DFT-PBE gives a 2D sheet of SbVSe4 (in-plane uniaxial ε = +1.6%, ⊥ shortest lattice translation, other dimensions kept constant) (remark: doubtful) a spin polarisation near the Fermi level of 37.21 %.
vdW-DF-cx gives SrYCoO4 (space group Cmcm) (Amm2 order with 78% unlike pairs) (remark: doubtful) a spin polarisation near the Fermi level of -29.87 % and a largest spin moment on one atom of 0.383 μB.
DFT-PBE predicts that CdSn2CuO4 (space group Imm2) has a spin polarisation near the Fermi level of 2.36 %.
DFT-PBEsol predicts that La2MnAlO6 (space group P4/mmm, tetragonal) (at p = 16 GPa) (remark: doubtful) has a spin polarisation near the Fermi level of -54.02 % and a largest spin moment on one atom of 2.216 μB.